Simulation summary

compound, symmetry, case, functional, remark, result, measured
rhombohedral Ta4C3, No. 160, "neutral Ta vacancy (site 2 of 4), 28-atom supercell, C-rich conditions", PBE, -, E_f 3.3 eV, -
monoclinic ordered Sn0.75Ge0.25S0.125Se0.625Te0.25, No. 6, -, optB88-vdW, -, cell volume per atom 30 Å³/atom, -
monoclinic GaAl5Sb3As3, No. 6, -, SevenNet-l3i5 (machine-learned potential), -, bulk modulus 57 GPa, -
orthorhombic Nb6B3C, No. 38, -, r2SCAN, -, mean C NN distance 1.777 Å, -
monoclinic ordered Ga0.5Al0.5As, No. 8, "(010)-oriented surface, 10.0 Å thick film", LDA, doubtful: it includes the strain energy of another functional's geometry, surface energy 0.8 J/m^2, -
orthorhombic GeSe2 (germanium diselenide), No. 43, "(100)-oriented surface, 9.8 Å thick film", revTPSS, doubtful: it includes the strain energy of another functional's geometry, surface energy 0.3 J/m^2, -
bromellite (beryllium oxide), -, "(10-10)-oriented surface, 9.3 Å thick film", PBE0@PBE, -, CBM depth below vacuum 0.8 eV, BeO (P63mc): electron affinity 1.5 eV
hexagonal La2Si3O9, No. 176, "B incorporated on the Si sublattice, 1 out of 6", MACE-MPA-0 (machine-learned potential), -, energy of substitution 2.9 eV, -